Calculated properties

cubic SrTiO3 [Pm-3m], Sc on Sr's site, in the growth that favours it most, with chemical potentials relative to the elements of -3.19 eV for Sc and -2.83 eV for Sr
functional: r2SCAN with HSE06 band edges + a hydrogenic model with r2SCAN's band mass
remark: not checked against measurements
formation energy in the 0 charge state with the Fermi level at the valence band maximum: 1.17 eV